Simulation summary

Q: What does HSE06 give for the Sr_Hf defect in monoclinic HfO2 (total magnetic moment 1 μB for q = -1 and 0 μB for q = -2) (remark: one charge is never the lowest (negative U))?
A: The mass-weighted displacement ΔQ between charge states -1 and -2 is 3.63 amu^½ Å and the maximum atomic displacement between charge states -1 and -2 is 0.26 Å.

Q: What does r2SCAN give for the Σ65 (740)[001] symmetric tilt grain boundary in fcc Rh (remark: not checked against measurements)?
A: The reversible work of separation into plain, relaxed crystal faces is 3.95 J/m2 and the Griffith work of fracture of the perfect crystal on the boundary planes is 5.55 J/m2.

Task: estimate the PBEsol result for polar orthorhombic (Pca21) ZrO2 with Ga on 6.25% of the cation sites, Sc on 6.25% of the cation sites and compensating vacancies on 3.12% of the O sites (stress-free, one quasi-random Zr28Ga2Sc2O62 cell) (remark: not checked against measurements; the polar phase is strongly distorted; uncertain, as one strain is very soft).
Answer: K_VRH 185 GPa and shear modulus (Voigt–Reuss–Hill average) 77 GPa

Q: What does r2SCAN+rVV10//rev-vdW-DF2 give for the reaction MoHCp(CO)3* + O* → MoHCp(CO)2* + CO2* on Mo(110) (remark: the same calculation in rev-vdW-DF2 missed its lab check; only an estimate, as no saddle converged)?
A: The activation energy E_a (reference: reactants adsorbed separately) is 1.77 eV.